{"compound": "PtSeO3", "space_group": "P21/m", "system": "electrons", "method": "HSE06 with spin–orbit coupling", "maximum PF/τ at 300 K [×10¹⁰ W/(m K² s)]": 11, "maximum PF/τ at 600 K [×10¹⁰ W/(m K² s)]": 26, "maximum PF/τ at 900 K [×10¹⁰ W/(m K² s)]": 42}
{"compound": "AgK2Sb", "space_group": "Cmcm, #63", "system": "hole transport", "method": "HSE06 with spin–orbit coupling", "thermoelectric power (TEP) at 600 K with doping of 1e+18 per cubic centimetre [μV/K]": 756, "thermoelectric power (TEP) at 600 K with doping of 1e+19 per cubic centimetre [μV/K]": 558, "thermoelectric power (TEP) at 600 K with doping of 1e+20 per cubic centimetre [μV/K]": 363, "thermoelectric power (TEP) at 600 K with doping of 1e+21 per cubic centimetre [μV/K]": 183}
{"compound": "AlBiMg2O6", "space_group": "R3, #146", "system": "n-type carriers", "method": "r2SCAN with spin–orbit coupling", "thermoelectric power (TEP) at 600 K with doping of 1e+18 per cubic centimetre [μV/K]": -484, "thermoelectric power (TEP) at 600 K with doping of 1e+19 per cubic centimetre [μV/K]": -290, "thermoelectric power (TEP) at 600 K with doping of 1e+20 per cubic centimetre [μV/K]": -121}
{"compound": "Ba3GeO5", "space_group": "P-43m", "method": "r²SCAN", "remark": "signs depend on the cell's orientation", "e14 [C/m2]": 0.94}